Simulation summary

- ScMg3Au2 (space group Pmc21): DFT (r2SCAN) shortest Mg–Au bond length 2.70 Å, shortest Sc–Au bond length 2.86 Å
- Sn4GeTe5 (space group R-3m): r2SCAN+rVV10 shortest Ge–Te bond length 3.02 Å, shortest Sn–Te bond length 3.15 Å
- barium titanium vanadium oxide (Ba3Ti2VO8) (space group P-3m1): r2SCAN+U shortest Ti–O bond length 1.78 Å, shortest V–O bond length 2.15 Å, shortest Ba–O bond length 2.48 Å
- Mn-Rh-Zn compound Mn2RhZn (space group F-43m): DFT (r2SCAN) dNN(Mn–Mn) 2.62 Å, shortest Mn–Rh bond length 2.62 Å, shortest Mn–Zn bond length 2.62 Å
- Au-Zn-In-Sn compound Au4ZnIn2Sn3 (space group P3m1): DFT (r2SCAN) shortest Au–In bond length 2.68 Å, shortest Au–Zn bond length 2.72 Å, shortest Au–Sn bond length 2.76 Å
- C5H4CuN3O (space group Pnma): r2SCAN+rVV10 shortest C–H bond length 1.08 Å, shortest C–O bond length 1.19 Å, shortest C–N bond length 1.20 Å, shortest Cu–N bond length 1.96 Å
- ordered Mg0.25Zn0.75CO3 (space group R-3): DFT (r2SCAN) shortest C–O bond length 1.28 Å, shortest Mg–O bond length 2.09 Å, shortest Zn–O bond length 2.11 Å
- Nb-V-Ru compound NbV2Ru (space group P4/mmm): DFT (r2SCAN) shortest Nb–V bond length 2.65 Å, shortest V–Ru bond length 2.65 Å
- YMn2Al2C (space group P4/mmm): DFT (r2SCAN) shortest Mn–C bond length 2.01 Å, dNN(Al–Al) 2.52 Å, shortest Y–C bond length 2.83 Å
- Pd-Ag compound Pd5Ag6 (space group C2/m): DFT (r2SCAN) dNN(Pd–Pd) 2.73 Å, shortest Pd–Ag bond length 2.75 Å
- NaMoO3F (space group P2_1/m): DFT (r2SCAN) shortest Mo–O bond length 1.69 Å, shortest Mo–F bond length 2.12 Å, shortest Na–F bond length 2.30 Å
- Ag-Zn-Ga compound Ag3Zn7Ga2 (space group P2/m): DFT (r2SCAN) shortest Zn–Ga bond length 2.53 Å, dNN(Zn–Zn) 2.57 Å, shortest Ag–Zn bond length 2.64 Å, dNN(Ag–Ag) 2.79 Å